TiO₂ (anatase, 16 f.u.) with 2 of the Ti sites occupied by Al and 1 of the O sites vacant (SQS, no configurational averaging, zero stress, space group: P1, axes: ideal anatase cell, a ≤ b) was studied in r2SCAN+rVV10 (remark: this method missed its lab check), where its c-axis soft-mode contribution normalized to the c-axis ionic dielectric constant equals 0.15.